Simulation summary

crystal; case; functional; remark; contact hyperfine parameter for O-17 [MHz]; principal ¹⁷O HFCC (smallest in magnitude) [MHz]; principal ¹⁷O hyperfine coupling constant of intermediate magnitude [MHz]; principal value of A(¹⁷O) with the largest magnitude [MHz]
amorphous oxide of In and Zn in the atomic ratio 1:3; "O atom (neighbours Zn at 1.92 Å (which has 3 O), Zn at 1.99 Å (4 O), Zn at 2.02 Å (4 O), In at 2.20 Å (6 O); 2.75 Å from the defect) at an O vacancy (charge +1; the missing O was bonded to 1 In and 3 Zn; nearest metals Zn at 1.6 Å, In at 2.1 Å, Zn at 2.1 Å, Zn at 2.5 Å and Zn at 3.1 Å)"; r2SCAN meta-GGA; "not checked against measurements; a learned potential made the glass; it may ionize in a larger cell; this form is never the stable one in HSE06"; -39.1; -31.8; -32.1; -53.4
amorphous oxide of Ga and Zn in the atomic ratio 2:1; "O atom (neighbours Ga at 1.80 Å (which has 3 O), Ga at 1.87 Å (4 O), Ga at 2.05 Å (5 O); 5.49 Å from the defect) at an O vacancy holding one H (charge 0; as H on metal; the missing O was bonded to 2 Ga and 1 Zn; nearest metals Zn at 1.6 Å, Ga at 1.9 Å, Ga at 2.2 Å, Zn at 3.3 Å and Zn at 3.6 Å)"; LAK on r²SCAN geometries; "not checked against measurements; a learned potential made the glass; this form is never the stable one in HSE06"; -41.1; -28.8; -28.9; -65.5
Ga2O3 in the amorphous phase; "O atom (neighbours Ga at 1.88 Å (which has 4 O), Ga at 1.91 Å (5 O), Ga at 2.01 Å (5 O); 2.56 Å from the defect) at an O vacancy (charge +1; the missing O was bonded to 3 Ga; nearest metals Ga at 1.7 Å, Ga at 2.0 Å, Ga at 2.8 Å, Ga at 3.1 Å and Ga at 3.4 Å)"; HSE06 on r²SCAN geometries; "not checked against measurements; a learned potential made the glass; it may ionize in a larger cell; this form is never the stable one in HSE06"; -215; -203; -205; -238
amorphous InGaZnO4 (cooled at 3 K/ps); "O atom (neighbours Ga at 1.87 Å (which has 4 O), Ga at 1.88 Å (5 O), Zn at 1.99 Å (4 O); 2.63 Å from the defect) at interstitial H (charge 0; as H on metal; nearest metals Zn at 1.8 Å, Zn at 1.9 Å, Ga at 2.5 Å, Zn at 2.8 Å and Ga at 3.2 Å)"; LAK on r²SCAN geometries; "a learned potential made the glass; the structure isn't a minimum in HSE06; this form is never the stable one in HSE06"; -25.4; -14.4; -14.6; -47.1
amorphous multicomponent oxide with In, Ga and Zn cations in a mole ratio of 3:1:2; "O atom (neighbours Zn at 1.83 Å (which has 3 O), In at 2.07 Å (6 O), In at 2.08 Å (5 O); 2.52 Å from the defect) at an O vacancy holding two H (charge +1; as two H on metals; the missing O was bonded to 2 In, 1 Ga and 1 Zn; nearest metals In at 2.1 Å, In at 2.1 Å, Ga at 2.3 Å, Zn at 2.8 Å and Ga at 3.3 Å)"; LAK on r²SCAN geometries; "a learned potential made the glass; this form is never the stable one in HSE06"; -26.7; -3.4; -3.5; -73.3
amorphous In-Ga oxide (In:Ga = 1:5); "O atom (neighbours Ga at 1.84 Å (which has 4 O), Ga at 1.86 Å (4 O), In at 2.13 Å (5 O); 5.37 Å from the defect) at an O vacancy holding one H (charge 0; as H on metal; the missing O was bonded to 3 Ga; nearest metals Ga at 1.7 Å, Ga at 1.8 Å, Ga at 2.2 Å, Ga at 3.4 Å and Ga at 3.5 Å)"; r2SCAN meta-GGA; "not checked against measurements; a learned potential made the glass; it may ionize in a larger cell; this form is never the stable one in HSE06"; -122; -114; -114; -139
amorphous oxide of Ga and Zn in the atomic ratio 1:1; "O atom (neighbours Ga at 1.84 Å (which has 4 O), Ga at 1.84 Å (4 O), Zn at 2.03 Å (4 O); 2.49 Å from the defect) at interstitial H (charge 0; as H on metal; nearest metals Zn at 1.7 Å, Zn at 1.8 Å, Ga at 3.2 Å, Ga at 3.3 Å and Ga at 3.3 Å)"; LAK on r²SCAN geometries; "a learned potential made the glass; the structure isn't a minimum in HSE06; this form is never the stable one in HSE06"; -33.9; -22.6; -22.7; -56.4
amorphous oxide of In and Zn in the atomic ratio 1:1; "O atom (neighbours In at 2.12 Å (which has 5 O), In at 2.24 Å (6 O), In at 2.26 Å (5 O), In at 2.30 Å (6 O); 6.18 Å from the defect) at an O vacancy holding one H (charge 0; as H on metal; the missing O was bonded to 2 In and 2 Zn; nearest metals In at 2.0 Å, Zn at 2.1 Å, In at 2.2 Å, Zn at 2.3 Å and Zn at 3.0 Å)"; LAK on r²SCAN geometries; "not checked against measurements; a learned potential made the glass; it may ionize in a larger cell; this form is never the stable one in HSE06"; -55.7; -44.6; -44.7; -77.9
amorphous In-Ga oxide (In:Ga = 1:2); "O atom (neighbours Ga at 1.88 Å (which has 4 O), Ga at 2.08 Å (5 O), In at 2.22 Å (5 O), In at 2.35 Å (6 O); 2.41 Å from the defect) at an O vacancy (charge +1; the missing O was bonded to 1 In and 2 Ga; nearest metals Ga at 1.5 Å, Ga at 1.9 Å, In at 2.4 Å, Ga at 3.5 Å and Ga at 3.5 Å)"; r2SCAN meta-GGA; "not checked against measurements; a learned potential made the glass; this form is never the stable one in HSE06"; -40.7; -28.0; -28.3; -65.8
amorphous multicomponent oxide with In, Ga and Zn cations in a mole ratio of 3:2:1; "O atom (neighbours Ga at 1.90 Å (which has 4 O), In at 2.14 Å (5 O), In at 2.19 Å (6 O); 3.43 Å from the defect) at an O vacancy (charge +1; the missing O was bonded to 1 In, 1 Ga and 2 Zn; nearest metals Ga at 1.9 Å, Zn at 2.2 Å, Zn at 2.2 Å, In at 2.4 Å and In at 3.5 Å)"; HSE06 on r²SCAN geometries; "not checked against measurements; a learned potential made the glass; it may ionize in a larger cell; this form is never the stable one in HSE06"; -73.0; -58.0; -59.0; -102
amorphous In-Ga-Zn oxide (In:Ga:Zn = 1:2:1); "O atom (neighbours Ga at 1.89 Å (which has 4 O), In at 2.20 Å (5 O), In at 2.24 Å (5 O); 2.34 Å from the defect) at an O vacancy (charge +1; the missing O was bonded to 3 In; nearest metals In at 2.0 Å, In at 2.2 Å, In at 2.8 Å, Ga at 3.3 Å and Ga at 3.9 Å)"; r2SCAN meta-GGA; "not checked against measurements; a learned potential made the glass; this form is never the stable one in HSE06"; -76.7; -67.0; -67.1; -96.0
amorphous In-Zn oxide (In:Zn = 1:2); "O atom (neighbours Zn at 1.90 Å (which has 4 O), Zn at 1.98 Å (3 O), Zn at 2.01 Å (4 O), In at 2.36 Å (6 O); 3.77 Å from the defect) at an O vacancy holding one H (charge 0; as H on metal; the missing O was bonded to 1 In and 3 Zn; nearest metals Zn at 2.0 Å, Zn at 2.2 Å, Zn at 2.3 Å, In at 2.4 Å and Zn at 2.7 Å)"; r2SCAN meta-GGA; "not checked against measurements; a learned potential made the glass; it may ionize in a larger cell; this form is never the stable one in HSE06"; -56.5; -43.9; -44.1; -81.5